Computed values

Calculations on a single platinum adatom at the B-type step edge, with its triangular microfacet, on rhodium (111) with transition-state theory on RPBE with PBEsol's prefactor (remark: the same calculation in r2SCAN+rVV10 missed its lab check on barriers) yield a Γ_edge per path for hops along the step foot at 25 °C of 1.7 s⁻¹, a Γ_edge per path for hops along the step foot at 100 °C of 430 s⁻¹, a Γ_edge per path for hops along the step foot at 250 °C of 240000 s⁻¹ and a Γ_edge per path for hops along the step foot at 400 °C of 7.8e+06 s⁻¹.